Calculations on the (011) surface of Zr36Ni11N12I (Pmm2) (no spin) with DFT-r2SCAN yield a surface formation energy of 1.87 J/m².
With DFT-r2SCAN, we obtain for the (100) surface of HfFeSi2 (Pbam) a surface formation energy of 2.05 J/m².
With DFT-r2SCAN, we obtain for BiY2O2(103) (I4/mmm, no. 139) a surface formation energy of 0.84 J/m².
With DFT-r2SCAN, we obtain for Sn2Cu3La3Se2(100) (I213, no. 199) a surface formation energy of 0.87 J/m².
With DFT-r2SCAN, we obtain for the (10-11) surface of Sr3SiO5 (tristrontium silicate) (P63mc, no. 186) (remark: may be polar) a surface formation energy of 1.05 J/m².
Calculations on Sn4Bi2SiO13(100) (C2/c, no. 15) with r2SCAN+rVV10 yield a surface formation energy of 0.38 J/m².
Calculations on Er3As5O12(001) (P1, no. 1) with DFT-r2SCAN yield a surface formation energy of 0.70 J/m².
With r2SCAN+rVV10, we obtain for Al7BeMgLi3Sb4Te8(110) (P1, no. 1) a surface formation energy of 0.50 J/m².
With DFT-r2SCAN, we obtain for the (211) surface of Mo3In (Pm-3n) a surface formation energy of 2.50 J/m².
With r2SCAN+rVV10, we obtain for SnPt2Hf2Ge(01-12) (R3m, no. 160) a surface formation energy of 2.01 J/m².
With DFT-r2SCAN, we obtain for AlNiCu2(001) (P4mm, no. 99) (spin polarization neglected) a surface formation energy of 1.73 J/m².
Calculations on AlBe2Ir3(20-21) (P-3m1, no. 164) with DFT-r2SCAN yield a surface formation energy of 2.83 J/m².
Calculations on the (132) surface of Rb8Ce2GdTaS12 (C2) with r2SCAN+rVV10 yield a surface formation energy of 0.37 J/m².
Calculations on the (101) surface of HgRhSiO4(OH) (Pnma) with DFT-PBEsol yield a surface formation energy of 0.89 J/m².
Calculations on the (0001) surface of Ta2C (P-3m1) with DFT-PBEsol yield a surface formation energy of 2.78 J/m².
With DFT-r2SCAN, we obtain for Ir2Ni4Sr3As6(130) (Immm, no. 71) (spin polarization neglected) a surface formation energy of 0.61 J/m².
With r2SCAN+rVV10, we obtain for BiK3Te3(100) (P213, no. 198) (same orientation, cut at a different position) a surface formation energy of 0.39 J/m².
With DFT-r2SCAN, we obtain for the (110) surface of CuZn2GaTe4 (I-42m) a surface formation energy of 0.34 J/m².
With DFT-r2SCAN, we obtain for PtY2(010) (Pnma, no. 62) a surface formation energy of 1.11 J/m².
Calculations on LaSrLiTeO6(010) (Pc, no. 7) with DFT-r2SCAN yield a surface formation energy of 1.05 J/m².
With r2SCAN+rVV10, we obtain for SnNiGe2As4(112) (I-42m, no. 121) (spin polarization neglected) a surface formation energy of 0.69 J/m².
Calculations on Ga3Ta2As(113) (Amm2, no. 38) with DFT-r2SCAN yield a surface formation energy of 1.36 J/m².
With r2SCAN+rVV10, we obtain for Zn3Hg3Se4S2(001) (P-421m, no. 113) a surface formation energy of 0.25 J/m².
With DFT-r2SCAN, we obtain for the (0001) surface of Sr4Ru3O12 (R-3) a surface formation energy of 0.61 J/m².